Simulation summary

Ni$_5$AgSn$_2$ (#38); r2SCAN; average DOS within approximately ±0.2 eV of the Fermi level 0.588 states/eV per atom
TaMoAuPt (Pmmm); r2SCAN+rVV10; average DOS within approximately ±0.2 eV of the Fermi level 0.846 states/eV per atom; average Fermi velocity 3.632 10⁵ m/s
Cr3Si-type V$_3$Pt, -0.75% uniaxial strain along [110]; r2SCAN; average DOS within approximately ±0.2 eV of the Fermi level 1.365 states/eV per atom; strain energy 0.593 meV per atom; axial stress under uniaxial loading (tensile positive) -1.983 GPa
Al$_2$Ga$_2$P$_2$BiSb (#25); vdW-DF3-opt1; average DOS within approximately ±0.2 eV of the Fermi level 0.028 states/eV per atom
CaCuPtSi2 (I-4m2); r2SCAN; average DOS within approximately ±0.2 eV of the Fermi level 0.420 states/eV per atom
Ag$_2$InGa (#123), on the lattice of Mg2InGa; rVV10; average DOS within approximately ±0.2 eV of the Fermi level 0.390 states/eV per atom
TaW$_4$Ti (#35); WC; average DOS within approximately ±0.2 eV of the Fermi level 0.867 states/eV per atom
Sc4SbS4 (I4/m), on the lattice of Sc4AsS4; HSE06; average DOS within approximately ±0.2 eV of the Fermi level 0.216 states/eV per atom